- α-cristobalite SiO2(101) with 4.9 single silanols per nm², adsorbed product of the step O-MoCl3(OH)* + H2O → O-MoCl2(OH)2* + HCl (earlier: MoCl5 binds at O-H and loses Cl as HCl, then H2O replaces the grafted group's Cl with OH, releasing HCl), coverage 0.61 per nm²: r2SCAN on r2SCAN+rVV10 geometries (remark: the product may have lower forms) shift of the vacuum level by the adsorbate (relative to the adsorbate-free surface) 0.12 eV